Compound  Symmetry  System  lab value  Method  Result
Al<sub>2</sub>Ga<sub>3</sub>InN<sub>6</sub>  P31m, No. 157  -  -  DFT-PBEsol  electron effective mass 0.20 m0
La3AlO6  R-3  -  -  DFT-PBE  electron effective mass 1.92 m0
A15 V3Sb  Pm-3n  -  a = 4.932 Å (A15)  DFT-PBE  ρ 7.603 g/cm³; average nearest-neighbor distance ⟨d<sub>NN</sub>⟩ 2.539 Å; unit-cell edge length a 4.932 Å; average of the 14 shortest interatomic distances from the V site 2.866 Å
BN  F-43m  -2% biaxial strain in the (001) plane  unstrained BN (cubic, F-43m): density 3.49 g/cm³ (polycrystal, compact pressed at 2440 C, no residual graphitic BN, water immersion)  DFT-PBE  ρ 3.571 g/cm³; average nearest-neighbor distance ⟨d<sub>NN</sub>⟩ 1.554 Å; minimum distance from B to its nearest neighbors 1.554 Å; longest B bond length in the first coordination shell 1.554 Å; strain component in the direction normal to (001) 0.865 %